When Ca<sub>6</sub>SbP<sub>5</sub> in #157 is calculated with PBEsol, the strong-absorption onset (α = 10 μm⁻¹) is 1.685 eV, the optical reflectance for 589 nm light is 43.08 %, the real part of the complex refractive index at 193 nm is 1.558 and the extinction coefficient k at 193 nm is 1.736.

We ran r²SCAN on Cs3TlGa2O6 in C2/m and found that its electron effective mass m* is 0.33 mₑ.

We ran PBEsol on Ag<sub>Mn</sub> (7-fold site) in MnSe (manganese selenide) in #25 (1/12 substitution) and found that its substitution energy E<sub>sub</sub> is 0.5 eV.

We ran HISS on the (010) surface of Cd3ZnS3Se in Cm (6.1 Å film) and found that its calculated bandgap energy is 3.4 eV.

When Fe<sub>8</sub>CoRhPt<sub>2</sub> in #12 is calculated with LDA, the near-Fermi-level density of states (DOS, window half-width ≈ 0.4 eV) is 0.999 states/eV per atom, the spin polarization near E<sub>F</sub> is -49.21 % and the highest spin moment of any atom is 2.717 Bohr magnetons.

When a (010)-oriented SrVO<sub>3</sub> surface in #11 (film thickness 5.9 Å) is calculated with r²SCAN+D3(BJ)-ATM, the ionization potential (IP) is 3.4 eV.

We ran HSE06+D3(BJ) on P<sub>Se</sub> in HfSnS<sub>3</sub>Se in #2 (1/4 substitution) and found that its calculated maximum bandgap in the neighbourhood of the Fermi energy is 0.789 eV and its calculated energy of the lowest unoccupied state relative to the highest occupied state is 0.000 eV.

When MgZnPbMnO<sub>6</sub> in #146 is calculated with r²SCAN, the highest spin moment of any atom is 2.801 Bohr magnetons.